DFT results

formula  symmetry  system  method  remark  result
SiC (carborundum)  F$\bar{4}$3m  (111) ISF, ε$_{∥}$ = +2% (biaxial, in-plane, tension positive)  r²SCAN  not checked against measurements  planar fault energy 40.4 mJ/m²
CdTe (cadmium(II) telluride)  F$\bar{4}$3m  four-layer ABAB-stacked (hexagonal) inclusion on (111), upper and lower faces combined  r²SCAN  not checked against measurements  planar fault energy 18.7 mJ/m²; unrelaxed fault energy 19.0 mJ/m²